compound & space group & case & theory & remark & result \\
\hline
elementary step cyclo[CH(SiH)CHCHCHCH]_ads → Cp_ads + SiH_ads at the silicon-terminated Mo3Si(110) surface & - & - & RPBE//rev-vdW-DF2 & not checked against measurements & reaction energy (each species adsorbed separately) 0.15 eV \\
fluorinated β-Ga2O3 (010) surface with an F coverage of 11.6 nm⁻² & - & reaction Ga* + DME(g) → Ga(DME)* (DME = 1,2-dimethoxyethane) at a top Ga atom (originally bonded to 3 F and 2 O), periodic surface cell, 1.37 nm² in area & r2SCAN+rVV10 & not checked against measurements; the surface is metastable, as it has a lower form & reaction energy of the ligand's uptake -2.19 eV \\
monoclinic ZrO2 & - & substitutional Fe on the Zr site & r²SCAN & - & Bader charge of the Fe atom (defect charge +2) 1.99 e; Bader charge of the Fe atom (defect charge +1) 1.97 e; Bader charge of the Fe atom (defect charge 0) 1.92 e; Bader charge of the Fe atom (defect charge -1) 1.87 e; Bader charge of the Fe atom (defect charge -2) 1.49 e \\
OH-terminated α-cristobalite SiO2(101) bearing 4.9 single Si–OH groups per square nanometer & - & surface O atom (bonded to Si, and to Al of the adsorbate; 0.3 Å below the adsorbate-free surface's top heavy atom) beside the adsorbed product of the step O-AlMe(OiPr)* + H → O-AlMe(OCMe2)* + H2 (earlier: AlMe2(OiPr) monomer binds at O-H and loses Me as CH4), areal coverage of 0.61 per square nanometer & r2SCAN+rVV10 & the product may have lower forms & bond length O-Si 1.59 Å; bond length O-Al (to the adsorbate) 1.73 Å \\
CoCp2 adsorbed on Si(111), with one H on each top Si atom & - & intact molecule, surface coverage 0.87 nm^-2 & r2SCAN+rVV10 & not checked against measurements; the gap nearly closes, so it's sensitive to the cell and method & adsorption energy (negative if bound) -0.40 eV \\
bixbyite In2O3 & Ia-3 & substitutional C on the O site, defect charge +2, C1 point symmetry & PBEsol at r2SCAN's lattice & - & mean distance from C to 2 O neighbours (for the defect's C) 1.289 Å \\
bare Cu(111) slab & - & reaction Si(nPr)(OMe)3 → Si(nPr)(OMe)2* + OMe* (Si(nPr)(OMe)3 = trimethoxy(propyl)silane), 1.48 nm² of surface per supercell & r2SCAN+rVV10 & this method missed its lab check on barriers & activation barrier (from the adsorbed state) 1.16 eV; transition-state energy (relative to the separated reactants) -0.12 eV \\
H/GaN(0001), with the reaction site excluded from the H coverage & - & reaction H2(g) + C2H5* → H* + C2H6(g) (exchange with a surface group; the molecule's H atom bonds to the surface group's C atom, and the rest of the molecule stays on the surface) at a surface Ga atom, 0.75 ML H coverage, H on an adjacent Ga, 1.05 nm² surface cell & r2SCAN+rVV10 & - & Bader charge of the reacting Ga atom at the transition state 1.60 e; Bader charge of the reacting C atom at the transition state -0.42 e \\
polar Pca2_1 Hf0.5Zr0.5O2(111) slab between the (0001) faces of two ruthenium electrodes shorted together & - & 6 cation planes thick, ordered alloy, hcp Ru strained to fit the film, abrupt single-domain model, polarization counted from cubic fluorite, with La in place of all the outermost cations and 1/2 O removed for each outermost cation at its top interface, polarized toward the top interface, at the interface that the polarization points toward & r2SCAN+rVV10 & not checked against measurements; the film reconstructed here & distance from the film's outermost cations to the electrode's first plane 3.01 Å; buckling of the electrode's first plane 0.08 Å; Bader charge of the nearer half of the electrode -1.14 e/nm²; mean Bader charge of the film's outermost O -1.24 e; greatest height of the film's O beyond its outermost cations 1.22 Å \\
InGaZnO4 with an amorphous structure & - & O atom (neighbours Ga at 1.79 Å (which has 4 O), Ga at 1.79 Å (4 O); 2.96 Å from the defect) at an O vacancy holding one H (charge +1; as H on metal; the missing O was bonded to 1 Ga and 2 Zn; nearest metals Zn at 1.9 Å, Zn at 2.1 Å, Ga at 2.1 Å, Zn at 2.8 Å and In at 3.3 Å) & r²SCAN & not checked against measurements; a learned potential made the glass; includes a lasting rearrangement of the glass; without the cell's charged background, about 0.2 eV higher per unit of positive charge; with the core hole its sign may differ & initial-state O 1s binding-energy shift (relative to its element's mean in the defect-free film) -0.57 eV; initial-state O 1s binding-energy shift (relative to the same atom without the defect) -0.94 eV \\
a 3-atom Sn cluster on bare TiN(100) & - & lowest form found, unreacted with the surface & GGA-PBEsol & the same calculation in r2SCAN+rVV10 missed its lab check; the program warned about an electronic state & binding energy per atom against free atoms (positive if bound) 3.26 eV \\
zinc-blende AlAs & F-43m & interstitial Pd & r2SCAN with HSE06 band edges & a lower state may be missing; less sure for a partly filled d or f shell & transition level above valence band (+1/0) 0.35 eV; transition level below conduction band (+1/0) 1.74 eV \\
In-Ga-Zn oxide (amorphous, 1:1:2 metal atomic ratio) & - & O atom (bonded to 2 In and 1 Ga; 3.40 Å from the defect) at an O vacancy holding two H (charge +2; as one H on metal and a hydroxyl; the missing O was bonded to 2 In and 2 Zn; nearest metals Zn at 1.8 Å, In at 2.1 Å, In at 2.4 Å, Zn at 3.0 Å and Ga at 3.4 Å) & r²SCAN & such values missed their lab check; a learned potential made the glass; the sign means little, as η is near 1 & quadrupole coupling C_Q of ¹⁷O -3.44 MHz; field-gradient asymmetry η 0.97 \\
an O vacancy with added 2 F near the interface of amorphous Al2O3 on β-Ga2O3(-201) & - & 1.1 Å into the amorphous Al2O3 from interface 1 & r²SCAN & one site in one model; a lower structure may be missing; not checked against measurements & binding energy (positive if bound) relative to 2 free F atoms (Fermi level at the VBM of β-Ga2O3) 6.32 eV; binding energy (positive if bound) relative to 2 free F atoms (Fermi level at mid-gap of β-Ga2O3) 9.34 eV \\
hydroxylated monoclinic HfO2(-111) surface (2.3 terminal OH/nm², 2.3 bridging OH/nm²) & - & Cl atom (in C10H10ClHf; bonded to Hf, and to Hf of the surface) of the adsorbed product of the step O-H* + HfCp2Cl2 → O-Hf(C5H5)2Cl* + HCl, areal coverage of 0.76 per square nanometer & HSE06 ΔSCF on r2SCAN+rVV10 geometries & its lab check passed, but had no case like this; the product may have lower forms & core-level Cl 2p3/2 binding energy (from the vacuum level of the adsorbate-free surface, calibrated to one measured line) 204.13 eV \\
vapor-phase elimination of atomic Cl from SnFCl to give SnF & - & - & ωB97M-V//ωB97X-D3(BJ) & not checked against measurements & bond dissociation energy at 0 K 4.03 eV \\